Calculated properties

Crystal; Symmetry; Theory; Result
CsPdPtGe2; F222; DFT (r2SCAN); total magnetic moment per atom 0.0 μB/atom
ScVRu2; Fm-3m; DFT (r2SCAN); "spin polarization of the current (negative for minority spin) 0.00 %; smallest unscreened plasma frequency for any polarisation direction 3.17 eV; ħω_p (largest principal component) 3.17 eV; ρλ 28.7 10⁻¹⁶ Ω m²; resistivity × electron MFP, best axis 28.7 10⁻¹⁶ Ω m²; worst-axis ρλ product 28.7 10⁻¹⁶ Ω m²"